First-principles data

Formula  Case  Functional  Remark  Result
wurtzite ZnO with La on 4.17% of the cation sites and compensating vacancies on 2.08% of the cation sites  stress-free, one quasi-random Zn45La2O48 cell  r2SCAN  not checked against measurements  a 3.248 Å; lattice constant c 5.254 Å
Sn-alloyed polar Pca2₁ Hf0.5Zr0.5O2 with Sn on 6.25% of cation sites  zero external stress, random alloy modelled by one Hf15Zr15Sn2O64 SQS  PBEsol  not checked against measurements  a 5.248 Å; b-axis lattice parameter 5.033 Å; lattice constant c 5.059 Å
polar orthorhombic (Pca21) ZrO2 with Ba on 3.12% of the cation sites and compensating vacancies on 1.56% of the O sites  (111) epitaxial film, +3% biaxial strain, alloy modeled by one Zr31BaO63 SQS  r2SCAN  not checked against measurements  a 5.381 Å; b-axis lattice parameter 5.141 Å; lattice constant c 5.170 Å
rutile-structured TiO2 with Ti-site Sn substitution (5 in 8 f.u.)  Imm2, one SQS realization at zero stress, a ≤ b in the ideal rutile setting  LDA  not checked against measurements  lattice constant a 4.667 Å; unit cell parameter b 4.667 Å; lattice parameter c 3.093 Å; V/f.u. 33.68 Å^3; maximum lattice angle deviation from 90° 0.1 deg